## two-dimensional NbOCl2 monolayer with the NbOI2-type lattice, in a form that is antipolar, with alternate rows of cells reversed, on the polar form's lattice
r²SCAN+rVV10 results
remark: not checked against measurements
E − E_polar: 0.3 meV per 8-atom cell